Crystal & Symmetry & Method & Result \\
\hline
BaB5O7F3 & Cmc21 & r2SCAN meta-GGA & rms displacement u_rms of O along [100] at T = 298 K 0.075 angstrom; r.m.s. amplitude of vibration of oxygen parallel to the b axis at 298 K 0.164 angstrom; u_rms of O along c at 298 K 0.094 angstrom; rms displacement u_rms of F along [100] at T = 298 K 0.143 angstrom; r.m.s. amplitude of vibration of fluorine parallel to the b axis at 298 K 0.121 angstrom; u_rms of F along c at 298 K 0.182 angstrom \\
Ga3AsSe3 & Cm, monoclinic & r2SCAN+rVV10 & rms displacement u_rms of Se along [100] at T = 298 K 0.102 angstrom; r.m.s. amplitude of vibration of selenium parallel to the b axis at 298 K 0.117 angstrom; u_rms of Se along c at 298 K 0.102 angstrom \\
CuZn2MnS4 & I-42m, tetragonal & r2SCAN meta-GGA & u_rms of S along c at 298 K 0.100 angstrom; u_rms of S perpendicular to c at 298 K 0.104 angstrom \\
Cu2ZnSiTe3S & Cm & r2SCAN meta-GGA & rms displacement u_rms of Cu along [100] at T = 298 K 0.124 angstrom; r.m.s. amplitude of vibration of copper parallel to the b axis at 298 K 0.123 angstrom; u_rms of Cu along c at 298 K 0.122 angstrom; rms displacement u_rms of Zn along [100] at T = 298 K 0.121 angstrom; r.m.s. amplitude of vibration of zinc parallel to the b axis at 298 K 0.112 angstrom; u_rms of Zn along c at 298 K 0.119 angstrom \\
Mg4MnTe4S & I-4 & r2SCAN+rVV10 & u_rms of Mg along c at 298 K 0.135 angstrom; u_rms of Mg perpendicular to c at 298 K 0.135 angstrom; u_rms of Mn along c at 298 K 0.140 angstrom; u_rms of Mn perpendicular to c at 298 K 0.136 angstrom; u_rms of Te along c at 298 K 0.127 angstrom; u_rms of Te perpendicular to c at 298 K 0.127 angstrom \\
AgMnInTe3 & Cm, monoclinic & r2SCAN+rVV10 & rms displacement u_rms of Ag along [100] at T = 298 K 0.182 angstrom; r.m.s. amplitude of vibration of silver parallel to the b axis at 298 K 0.188 angstrom; u_rms of Ag along c at 298 K 0.187 angstrom; rms displacement u_rms of Mn along [100] at T = 298 K 0.147 angstrom; r.m.s. amplitude of vibration of manganese parallel to the b axis at 298 K 0.152 angstrom; u_rms of Mn along c at 298 K 0.146 angstrom \\
Ag2CdSnSe2S2 & Fmm2, orthorhombic & r2SCAN+rVV10 & rms displacement u_rms of Ag along [100] at T = 298 K 0.262 angstrom; r.m.s. amplitude of vibration of silver parallel to the b axis at 298 K 0.209 angstrom; u_rms of Ag along c at 298 K 0.225 angstrom; rms displacement u_rms of Cd along [100] at T = 298 K 0.148 angstrom; r.m.s. amplitude of vibration of cadmium parallel to the b axis at 298 K 0.159 angstrom; u_rms of Cd along c at 298 K 0.176 angstrom \\
PbBi2CdO6 & R3, rhombohedral & r2SCAN meta-GGA & u_rms of O along c at 298 K 0.106 angstrom; u_rms of O perpendicular to c at 298 K 0.106 angstrom \\
MnGaTaO6 & P42nm, tetragonal & r2SCAN+U & u_rms of O along c at 298 K 0.063 angstrom; u_rms of O perpendicular to c at 298 K 0.071 angstrom \\
AgSn2As3 & Cc, monoclinic & r2SCAN+rVV10 & rms displacement u_rms of Ag along [100] at T = 298 K 0.150 angstrom; r.m.s. amplitude of vibration of silver parallel to the b axis at 298 K 0.154 angstrom; u_rms of Ag along c at 298 K 0.153 angstrom; rms displacement u_rms of Sn along [100] at T = 298 K 0.113 angstrom; r.m.s. amplitude of vibration of tin parallel to the b axis at 298 K 0.112 angstrom; u_rms of Sn along c at 298 K 0.111 angstrom \\
Mn6OF11 & C2 & r2SCAN+U & rms displacement u_rms of F along [100] at T = 298 K 0.116 angstrom; r.m.s. amplitude of vibration of fluorine parallel to the b axis at 298 K 0.126 angstrom; u_rms of F along c at 298 K 0.123 angstrom \\
KTlHgSnTe4 & I222, orthorhombic & r2SCAN+rVV10 & rms displacement u_rms of Hg along [100] at T = 298 K 0.117 angstrom; r.m.s. amplitude of vibration of mercury parallel to the b axis at 298 K 0.185 angstrom; u_rms of Hg along c at 298 K 0.195 angstrom; rms displacement u_rms of Sn along [100] at T = 298 K 0.108 angstrom; r.m.s. amplitude of vibration of tin parallel to the b axis at 298 K 0.129 angstrom; u_rms of Sn along c at 298 K 0.128 angstrom \\
Hg2CdS3 & Cmc21, orthorhombic & r2SCAN+rVV10 & rms displacement u_rms of Hg along [100] at T = 298 K 0.189 angstrom; r.m.s. amplitude of vibration of mercury parallel to the b axis at 298 K 0.192 angstrom; u_rms of Hg along c at 298 K 0.202 angstrom; rms displacement u_rms of Cd along [100] at T = 298 K 0.149 angstrom; r.m.s. amplitude of vibration of cadmium parallel to the b axis at 298 K 0.148 angstrom; u_rms of Cd along c at 298 K 0.153 angstrom \\
Mn(CO3)2 & P21/c, monoclinic & r2SCAN+U & rms displacement u_rms of Mn along [100] at T = 298 K 0.057 angstrom; r.m.s. amplitude of vibration of manganese parallel to the b axis at 298 K 0.085 angstrom; u_rms of Mn along c at 298 K 0.060 angstrom; rms displacement u_rms of C along [100] at T = 298 K 0.067 angstrom; r.m.s. amplitude of vibration of carbon parallel to the b axis at 298 K 0.087 angstrom; u_rms of C along c at 298 K 0.072 angstrom \\
AgTa2F12 & P-1 & r2SCAN+rVV10 & rms displacement u_rms of F along [100] at T = 298 K 0.165 angstrom; r.m.s. amplitude of vibration of fluorine parallel to the b axis at 298 K 0.159 angstrom; u_rms of F along c at 298 K 0.163 angstrom \\
Cu2MgSiSe2S2 & Fmm2, orthorhombic & r2SCAN meta-GGA & rms displacement u_rms of S along [100] at T = 298 K 0.093 angstrom; r.m.s. amplitude of vibration of sulfur parallel to the b axis at 298 K 0.098 angstrom; u_rms of S along c at 298 K 0.097 angstrom \\